Calculated properties

crystal  symmetry  system  method  result
MgGaAl  Pnma  (210) slab, slab: large  BEEF-vdW, on RPBE's structures  ΔE_ads of Cl* (DFT, BEEF-vdW) -1.40 eV; E_ads of OH (BEEF-vdW) -1.30 eV; ΔΔE_ads(Cl − OH) from DFT with BEEF-vdW -0.10 eV
Ni₄Al₃Si  R3̄m  (112̄0) slab, slab: large  BEEF-vdW, on RPBE's structures  ΔE_ads of Cl* (DFT, BEEF-vdW) -0.97 eV; E_ads of OH (BEEF-vdW) -0.70 eV; ΔΔE_ads(Cl − OH) from DFT with BEEF-vdW -0.27 eV
PtTi₄Te₈  P3̄m1  (0001) slab, slab: large  BEEF-vdW, on RPBE's structures  ΔE_ads of Cl* (DFT, BEEF-vdW) -0.11 eV
cubic Laves phase HfZn₂  -  (111) slab, slab: large  BEEF-vdW, on RPBE's structures  ΔE_ads of Cl* (DFT, BEEF-vdW) -2.32 eV; E_ads of OH (BEEF-vdW) -1.84 eV; ΔΔE_ads(Cl − OH) from DFT with BEEF-vdW -0.48 eV